| Formula | System | Functional | Remark | Result |
|---|---|---|---|---|
| reaction Rh(acac)(CO)2* → Rh(CH3C(O)CHC(CH2)O)(CO)2* + H* on Rh(111) precovered with 23.5 B per nm² | 1.57 nm² cell, acac: acetylacetonate | rev-vdW-DF2 | this method missed its lab check on clean surfaces' barriers; the surface itself rearranges; the layer has a lower arrangement that the search missed; the barrier may be too high, as the path starts above the reactants' lowest state; the search may have missed a lower arrangement of the layer | activation energy from the adsorbed reactant 2.23 eV |
| NH* → H* + N* on the Si-terminated C49-TiSi2(021) surface (a < c < b) | - | RPBE//rev-vdW-DF2 | - | activation energy from the adsorbed reactant 1.36 eV |
| the reaction CH3N* → CH2N* + H* on Mo(321) | - | r²SCAN+rVV10//rev-vdW-DF2 | the same calculation in rev-vdW-DF2 missed its lab check | activation energy from the adsorbed reactant 0.48 eV |
| the reaction SiClN(CH3)2* → N(CH3)2* + SiCl* on Si-terminated MnP-type RhSi(011) (axes b < a < c) | - | RPBE//rev-vdW-DF2 | - | activation energy from the adsorbed reactant 0.39 eV |
| splitting of surface-bound N2H4 into surface-bound NH2NH and one hydrogen adatom on iridium (111) precovered with methylcyclopentadienyl at an areal density of 1.9 nm⁻² | periodic surface cell of 1.61 square nanometres | r²SCAN+rVV10//rev-vdW-DF2 | the same calculation in rev-vdW-DF2 missed its lab check on clean surfaces' barriers | activation energy from the adsorbed reactant 0.75 eV; reverse reaction barrier with respect to separately adsorbed products 1.09 eV |
| NH2NH(ads) → NH2(ads) + NH(ads) on Ru(0001) | - | r²SCAN+rVV10//rev-vdW-DF2 | the same calculation in rev-vdW-DF2 missed its lab check | activation energy from the adsorbed reactant 0.68 eV |
| H loss from adsorbed CH3CH2CH to give CH3CH2C* and H* on β-Mo2N(001) with Mo/N termination | - | optB88-vdW//rev-vdW-DF2 | the same calculation in rev-vdW-DF2 missed its lab check | activation energy from the adsorbed reactant 0.05 eV |
| Al(N(CH3)2)Cl* → AlCl* + N(CH3)2* on the Al-terminated Al3Ti(110) surface | - | optB88-vdW//rev-vdW-DF2 | the same calculation in rev-vdW-DF2 missed its lab check | activation energy from the adsorbed reactant 0.98 eV |
| SiClCH3* → CH3* + SiCl* on Si-terminated PtSi(011) (b < a < c) | - | optB88-vdW//rev-vdW-DF2 | the same calculation in rev-vdW-DF2 missed its lab check | activation energy from the adsorbed reactant 1.24 eV |
| the reaction N2H4* → NH2NH* + H* on N/Ti-terminated TiN(100) | - | optB88-vdW//rev-vdW-DF2 | the same calculation in rev-vdW-DF2 missed its lab check | activation energy from the adsorbed reactant 0.73 eV; energy of the activated complex relative to the reactant in the gas phase -0.40 eV |
| CH3CH(ads) → CH3(ads) + CH(ads) on Ni(111) | - | optB88-vdW//rev-vdW-DF2 | the same calculation in rev-vdW-DF2 missed its lab check | activation energy from the adsorbed reactant 0.93 eV |
| reaction vtms* → Si(CH3)3* + CH2CH* on Cu(111) | vtms: vinyltrimethylsilane, SiC5H12 | rev-vdW-DF2 | this method missed its lab check | activation energy from the adsorbed reactant 0.88 eV; energy of the activated complex relative to the reactant in the gas phase 0.29 eV |
| reaction Mo((CH3)3CN)(N(CH3)2)* → Mo(N(CH3)2)* + (CH3)3CN* on Si-terminated tetragonal MoSi2(112) | - | optB88-vdW//rev-vdW-DF2 | the same calculation in rev-vdW-DF2 missed its lab check; an earlier saddle may be higher; the saddle is mainly another motion than the bond's breaking | activation energy from the adsorbed reactant 1.39 eV |
| reaction Al(acac)(CH3)2* → Al(CH3)2* + acac* on Al-terminated θ-CuAl2(001) | acac: acetylacetonate | r²SCAN+rVV10//rev-vdW-DF2 | the same calculation in rev-vdW-DF2 missed its lab check | activation energy from the adsorbed reactant 0.80 eV; energy of the activated complex relative to the reactant in the gas phase -1.19 eV |
| PO* → O* + P* on Ni-terminated δ-Ni2Si(100) (b < a < c setting) | - | r²SCAN+rVV10//rev-vdW-DF2 | the same calculation in rev-vdW-DF2 missed its lab check | activation energy from the adsorbed reactant 0.08 eV |
| elementary step SiH3N(CH3)2* + * → N(CH3)2* + SiH3* on Si-terminated CoSi2(111) | - | optB88-vdW//rev-vdW-DF2 | the same calculation in rev-vdW-DF2 missed its lab check; the surface itself rearranges; only an estimate, as no saddle converged | activation energy from the adsorbed reactant 0.78 eV; energy of the activated complex relative to the reactant in the gas phase -0.26 eV |